DFT results

* BaZrO3 (barium zirconium oxide) in R-3c, #167, (11-20) facet, film thickness 11.8 Å: DFT-PBEsol surface energy 1.21 J m⁻²
* ZrMoN2 in Pnma, #62, N-site O (next to 3 Mo and 3 Zr), 1 out of 16: HSEsol electronic DOS in a window of about ±0.4 eV centered on the Fermi energy 0.178 states/eV per atom
* Ga4SnSb2Te in I-42m, #121, Te-site Se, 1 out of 4: BEEF-vdW ΔE_sub -0.23 eV
* TiNb2Mo5 in I4/mmm: DFT-PBEsol electronic DOS in a window of about ±0.4 eV centered on the Fermi energy 0.782 states/eV per atom, isotropic shear modulus μ (Hill approximation) 79.79 GPa, Young's modulus (Voigt–Reuss–Hill average) 214.8 GPa, elastic stiffness c11 390.2 GPa, elastic stiffness c12 152.0 GPa, elastic stiffness c13 154.5 GPa
* VSn2PtS7Te in Cm, #8: PBEsol+SOC electronic DOS in a window of about ±0.4 eV centered on the Fermi energy 0.420 states/eV per atom, maximum atom-resolved spin moment 1.336 μB, maximum on-site orbital magnetic moment (absolute value) 0.048 μB
* IrCo2Ni in P-6m2: hybrid DFT (HSE06) electronic DOS in a window of about ±0.2 eV centered on the Fermi energy 0.304 states/eV per atom, spin polarization near E_F -23.50 %, maximum atom-resolved spin moment 2.195 μB
* Co3AuN in Pm-3m, #221: OFR2 atomic volume 10.9 Å³ per atom
* Ag9Cu in P4/mmm, #123: EAM (force field) atomic volume 16.6 Å³ per atom